When the [Mn(C2H7O7P2)(H2O)4]⁺ cation in water (octahedral, sextet, ligand bound by 2 phosphoryl O, protonated at alcohol O and phosphoryl O ×3; ligand, in any protonation state: 1-hydroxyethane-1,1-diphosphonate) is calculated with B3LYP-D4/C-PCM with 12 explicit outer waters (remark: a species often fell apart among outer waters), the Mn–O(ligand phosphoryl) bond distance (mean) is 2.188 angstrom, the average manganese–water bond length is 2.241 angstrom, the n_HB donated to outer-shell waters is 9 and the no. of H-bonds accepted from outer H₂O is 7.